Compound, System, Theory, Remark, Solute segregation energy E_segr from the film's mid-thickness (negative for favourable segregation) [eV per Al]
"slab model of the monoclinic HfO2 (-111) surface (P21/c, free-standing, 6 cation layers)", "bare, defects per 44 Å²: 2 Al on Hf and 1 V_O, dopant position: cation layer 2 (surface = 1)", one-shot HSE06 on r2SCAN+rVV10 orbitals and geometries, the same calculation in r2SCAN+rVV10 missed its lab check, -0.296
"free-standing ZrO2 slab (parent phase: polar orthorhombic Pca21, orientation: (100), cation layers: 6)", "polar axis c, 1×2 cell, bare, doped with 1 Al for Zr and 1 interstitial H per 51 Å² cell, dopants in the outermost cation layer", r2SCAN on r2SCAN+rVV10 geometries, the same calculation in r2SCAN+rVV10 missed its lab check; the doped film is only metastable; the doped film is only metastable with the dopants in the middle, -1.541